crystal, space group, system, functional, result
PbCd5Sn4Se2Te8, Amm2, -, PBEsol, mean density of states in a window of roughly ±0.4 eV centred on EF 0.205 states/eV per atom
AlGaIn4Sb6, C2, "Si at the In position (Si_{In}) (site 2 of 4), 1 in 12", TM, mean density of states in a window of roughly ±0.4 eV centred on EF 0.416 states/eV per atom
GaPd2Mg, P6_3/mmc, "Sn at the Ga position (Sn_{Ga}), 1 in 8", PBEsol, mean density of states in a window of roughly ±0.4 eV centred on EF 0.402 states/eV per atom
NiAs-type PtSn, P63/mmc, "Fe substituting for Pt, 1 in 16", r2SCAN, mean density of states in a window of roughly ±0.4 eV centred on EF 0.348 states/eV per atom; degree of spin polarisation around EF -3.44 %; largest local magnetic moment (spin contribution) 2.681 μ_B